Calculated properties

| formula | symmetry | case | functional | remark | result |
|---|---|---|---|---|---|
| c-boron monophosphide | - | manganese on the boron site (Mn(B)) | DFT-HSE06 | this method missed its lab check | most positive stable charge state 1 e; lower end of the stable charge-state range -1 e |
| atomic Cl adsorbed on Ru(0001) precovered with 5.9 Cl per nm² | - | 1.02 nm² cell | r²SCAN+rVV10//rev-vdW-DF2 | the same calculation in rev-vdW-DF2 missed its lab check on clean surfaces | E_ads (negative if bound) -3.44 eV; change in E_ads with respect to the pristine surface (positive = less strongly bound) 0.76 eV |
| lone Zr ad-atom on Ag(100) | - | - | r²SCAN+rVV10 | - | nearest Ag neighbor distance in the transition-state geometry of the most favorable hop 2.65 Å; height above the topmost atom of the clean surface at the saddle point of the lowest-barrier hop 1.93 Å; Bader charge at the transition state of the lowest-barrier hop 0.93 e; size of the adatom's Hirshfeld spin moment at the activated state of the easiest hop 1.88 μ_B |
| CoSi2 (cobalt disilicide) | No. 225 | vacancy-mediated rhodium diffusion, substituting for Co, as a complex with a vacant Co site | DFT-r2SCAN | - | Bader charge of Rh in the lowest-energy configuration -1.73 e; Rh magnetic moment in the lowest-energy configuration 0 μ_B; relaxation volume in the lowest-energy state 3.0 Å^3; shortest Rh–Si interatomic distance in the most stable configuration 2.41 Å |
| amorphous In-Zn oxide (In:Zn = 1:1) | - | In atom (with a share of the trapped electrons; neighbours O at 2.07, 2.15, 2.31 and 2.58 Å; nearest metal In at 2.67 Å; 2.65 Å from the defect) at interstitial H (charge -1; as a hydroxyl; nearest metals In at 2.6 Å, Zn at 2.6 Å, In at 2.6 Å, In at 2.9 Å and Zn at 2.9 Å) | DFT-r2SCAN | not checked against measurements; a learned potential made the glass; metals trap two of the electrons, and in HSE06 such forms are almost never as stable as charge +1; includes a lasting rearrangement of the glass; without the cell's charged background, about 0.2 eV higher per unit of positive charge; with the core hole its sign may differ | In 1s binding energy shift without final-state effects, relative to the In average in the defect-free film 0.50 eV; initial-state In 1s core-level binding energy shift relative to the same atom in the defect-free structure 0.43 eV |
| CdSe (cadmium(II) selenide) | No. 216 | under [111] uniaxial tensile stress | DFT-r2SCAN | - | stiffness of the softest long-wavelength acoustic mode at a tensile strain of 15% 5.2 GPa |
| wurtzite AlN with 16.7% Zn and 16.7% Zr on the cation sublattice | - | (0001) film, +2% biaxial strain, Al32Zn8Zr8N48 SQS cell, homogeneous polarization switching via the h-BN-like structure | r²SCAN+rVV10 | - | mean anion displacement relative to the cations 1.028 Å; path-averaged Z* per anion -3.03 e |
| h-boron nitride | No. 194 | boron–hydrogen complex (B(N)–H(i)), at the measured lattice, charge 0, spin 1/2, about Cs symmetry, nucleus: N with 3 B at 1.43 to 1.46 Å, 2.55 Å from the atom with the most spin, mean of 2 alike | r²SCAN on HSE06 geometries | in a test radical the isotropic part was over 25% off the all-electron value | ¹⁴N isotropic hyperfine coupling constant 4.60 MHz; nitrogen-14 anisotropic hyperfine parameter (A∥ − a)/2 1.58 MHz |
| HfZrO4 (hafnium zirconate) | No. 7 | chromium on the hafnium site (Cr(Hf)), polar orthorhombic phase, Hf and Zr in alternate (001) planes, charge +1, spin 1/2, about C1 symmetry, nucleus: Hf with 7 O at 2.09 to 2.26 Å, 3.55 Å from the atom with the most spin | PBEsol on HSE06 geometries | hardly checked against measurements for such a metal; may be spin-contaminated; the isotropic part lacks core polarization | isotropic hyperfine coupling constant of ¹⁷⁷Hf 3.60 MHz; dipolar ¹⁷⁷Hf hyperfine coupling constant T (A∥ = a_iso + 2T) 0.62 MHz |
| aqueous-phase scission of the indium–nitrogen bond in InF2(H2O)-NHIn(OH)2(H2O) (a molecular model for InN) by the OH⁻ ion | - | 3 more waters included explicitly, 1 mol dm⁻³ etchant, proceeds by hydrolysis | LC-ωPBE-D3(BJ)/SMD//B3LYP-D4 | this method missed its lab check; the metal has fewer neighbors than in many solids, so may react far more easily than its film; the metal may hold too few waters; ωB97M-V's barriers on metals are below measured ones; forms with a further bridge, which can be much lower, were left out | Gibbs energy of activation at 25 °C taken as the largest increase from the reactants or any preceding minimum 66.0 kJ/mol; log10 k (Eyring, per bond, k in s⁻¹, 25 °C, 1 M etchant) 1.2 |
| bare Al(111) | - | Cl atom (bonded to Ta, and to Al of the surface; Cl-Ta 2.50 Å, Cl-surface Al 2.32 Å; one of 2 alike) of intact adsorbed TaCl5, coverage 0.91 per nm² | r²SCAN+rVV10 | - | height above the topmost non-hydrogen atom of the adsorbate-free surface 2.7 Å |
| H2 adsorbed on Al/Ir-terminated IrAl(110) precovered with 7.8 Cl per nm² | - | 1.02 nm² cell | RPBE//rev-vdW-DF2 | the same calculation in rev-vdW-DF2 missed its lab check on clean surfaces; it may split as it lands | change in E_ads with respect to the pristine surface (positive = less strongly bound) 0.00 eV |